| crystal | symmetry | experiment | theory | remark | energy of formation [eV per atom] |
|---|---|---|---|---|---|
| rhombohedral CSb2Ta2 | R-3m | - | HSE06+D3(BJ) | doubtful: it includes the strain energy of another functional's geometry | -0.38 |
| Ba3MgGe2 | Ibam | - | DFT-HSE06 | doubtful: it includes the strain energy of another functional's geometry | -0.52 |
| orthorhombic AlCrO2Zr6 | Amm2 | - | DFT (LDA) | doubtful: it includes the strain energy of another functional's geometry | -1.32 |
| CeAu4Zn2 | I4/mmm | - | MS-PBEl | doubtful: the cell isn't fully relaxed | -0.54 |
| cubic PtRhScZn | F-43m | - | vdW-DF2 | doubtful: it includes the strain energy of another functional's geometry | -0.81 |
| tetragonal Ni2PtZr2 | P4/mbm | - | DFT-HSE06 | doubtful: it includes the strain energy of another functional's geometry | -0.76 |
| CaBiO2I | I4mm | - | r2SCAN+D3(BJ) | - | -2.10 |
| Pt3NiAl4 | P4/mmm | - | MS-B86bl | - | -0.94 |
| tetragonal Cu2La3 | I4/mmm | - | DFT-PBEsol | - | -0.06 |
| Tl2LiMnH6 | P-3m1 | - | DFT-r2SCAN | - | 0.05 |
| MnIr3 | P63/mmc | - | PET-OMat-S (machine-learned potential) | not the ground state | -0.16 |
| NbSn2 | Fddd | - | PET-MAD-S 1.6 (machine-learned potential) | - | -0.11 |
| tetragonal AuFe2Rh | I4/mmm | - | DFT-PBEsol | - | 0.06 |
| hexagonal Fe3GaTa2 | P6_3/mmc | - | DFT-r2SCAN | - | -0.20 |
| tetragonal KLaO6Sn2 | I-42m | - | DFT-r2SCAN | - | -2.38 |
| monoclinic As8Cd4Ge3Sn | C2 | - | DFT-r2SCAN | - | -0.16 |
| tetragonal MgMoO4 | P4/nbm | MgMoO4 (C2/m): formation enthalpy = -329.9 kcal/mol (298 K) | DFT-PBEsol | - | -2.26 |
| orthorhombic P4S3Sc8Se | Fmm2 | - | DFT-PBEsol | - | -1.81 |
| HfV2MoO6 | R3 | - | DFT-r2SCAN | - | -2.59 |
| tetragonal Co4Ti5W | P4/mmm | - | PET-OMat-S (machine-learned potential) | - | -0.31 |
| monoclinic Mo3S4Te2 | Cm | - | optB86b-vdW | doubtful: it includes the strain energy of another functional's geometry | -0.76 |
| monoclinic BrCoTe | C2/m | - | DFT-r2SCAN | doubtful: it includes the strain energy of another functional's geometry | -0.38 |
| hexagonal AlC2Mn4Sn | P-6m2 | - | DFT-HSE06 | not the ground state; doubtful: it includes the strain energy of another functional's geometry | 0.35 |
| monoclinic BaLaO3Sr | C2/c | - | DFT-PBEsol | - | -2.80 |
| monoclinic Ag2Cu3F8 | C2/m | - | r2SCAN+rVV10 | doubtful: it includes the strain energy of another functional's geometry | -1.57 |
| orthorhombic Au2Co3InNi10 | Pmmm | - | DFT-r2SCAN | - | 0.10 |
| orthorhombic Bi3Cu4Ge2Hf4SbSi2 | Fmm2 | - | PET-OMat-S (machine-learned potential) | - | -0.13 |
| monoclinic Ga2InS2Se | Cm | - | PET-OMat-S+D3(BJ) (machine-learned potential) | - | -0.57 |
| HfZr3S6Se2 | P2/m | - | DFT (LDA) | doubtful: it includes the strain energy of another functional's geometry | -1.60 |
| trigonal AuGa2Pt | P-3m1 | - | MACE-MPA-0 (machine-learned potential) | - | -0.45 |
| orthorhombic SSeZr3 | Cmcm | - | r2SCAN+rVV10 | doubtful: it includes the strain energy of another functional's geometry | -1.35 |
| Ca2Bi2O7 | Imma | - | SevenNet-0 (machine-learned potential) | - | -1.73 |